Calculations on the band of the O-H stretch of weakly hydrogen-bonded OH bonded to Hf and Si (one mode per cell) at the reacting site after the step In-O-H* + HfCl4 → In-O-HfCl3* + HCl (earlier: InMe3 binds at O-H and loses Me as CH4, then H2O replaces the grafted group's Me with OH, releasing CH4 (twice)) on α-cristobalite SiO$_2$(101) surface with 4.9 single silanol groups per nm² (1.6 nm² cell) with r²SCAN+rVV10 (remark: the product may have lower forms) yield a bond length averaged over the stretching bonds of 0.980 angstrom, an axial component of the bond's Cartesian interatomic force constant of 41.8 eV/Å² and a length of the H···O hydrogen bond of 2.33 angstrom. Calculations on the band of the antisymmetric C-H stretch of CH2 bonded to C and N (mixed with the C-H stretch of CH3 bonded to N; 2 modes per cell) at the reacting site after the step N-Hf(NH2)(NEtMe)2* + NH3 → N-Hf(NH2)2(NEtMe)* + HNEtMe (earlier: Hf(NEtMe)4 binds at N-H and loses NEtMe as HNEtMe, then NH3 replaces the grafted group's NEtMe with NH2, releasing HNEtMe) on NH$_2$/NH-terminated β-Si$_3$N$_4$(0001) (6.0 NH$_2$ nm⁻², 6.0 NH nm⁻²) (1.5 nm² cell) with rev-vdW-DF2 (remark: the product may have lower forms) yield a bond length averaged over the stretching bonds of 1.116 angstrom. With r²SCAN+rVV10, we obtain for the band of the Si-H stretch of SiH bonded to three Si (one mode per cell) at the reacting site after the step Si2H6(g) → Si2H5* + H* (at two neighbouring top atoms (bare Si and bare Si)) on otherwise H-saturated Si(111) surface (1.2 nm² cell) (remark: the product may have lower forms) a bond length averaged over the stretching bonds of 1.496 angstrom and an axial component of the bond's Cartesian interatomic force constant of 15.8 eV/Å². With rev-vdW-DF2, we obtain for the band of the Si-O stretch of O bonded to Ga and Si (mixed with the Si-O stretch of OH bonded to Si; one mode per cell) at the reacting site after the step O-Si(SiCl3)Cl2* + H2O → O-Si(SiCl3)Cl(OH)* + HCl (earlier: Si2Cl6 binds at O-H and loses Cl as HCl; SiCl3 = trichlorosilyl) on amorphous InGaZnO$_4$ surface carrying 6.9 × 10¹⁴ OH/cm² (1.2 nm² cell) (remark: one small patch, and a learned potential made the glass; the product may have lower forms) a bond length averaged over the stretching bonds of 1.615 angstrom. With r²SCAN+rVV10, we obtain for the band of the O-H stretch of OH bonded to Hf (one mode per cell) at the reacting site after the step O-H* + O-Hf(OH)3* → (O)2Hf(OH)2* + H2O (earlier: HfCl4 binds at O-H and loses Cl as HCl, then H2O replaces the grafted group's Cl with OH, releasing HCl (three times)) on hydroxylated ($\bar{1}$11) surface of monoclinic HfO$_2$ with 2.3 terminal OH/nm² and 2.3 bridging OH/nm² (1.3 nm² cell) (remark: the product may have lower forms) a bond length averaged over the stretching bonds of 0.954 angstrom and an axial component of the bond's Cartesian interatomic force constant of 53.2 eV/Å².